TiN (100), bare, reaction Ru(tmm)(CO)3 → Ru(tmm)(CO)2* + CO* (Ru(tmm)(CO)3 = tricarbonyl(trimethylenemethane)ruthenium) at a full inhibitor layer of CF3C2H4SH (bound by CF3C2H4SH → C3H4SF3* + ½ H2; 5.6 per nm²), less one molecule per cell,, 1.78 nm² cell, gas at 10 Pa / transition-state theory on r2SCAN+rVV10 (remark: not checked against measurements; a structure isn't fully relaxed; from a constrained structure, not a true saddle; with estimated vibrations) / log10 of the reaction probability per collision (250 °C) -29.3